Calculated properties

AM05 predicts that Pb2SrSe3 (P-3m1) has an E_form of -1.12 eV per atom. rev-vdW-DF2 predicts that AgHfGe (P-6m2) has an E_form of -0.19 eV per atom.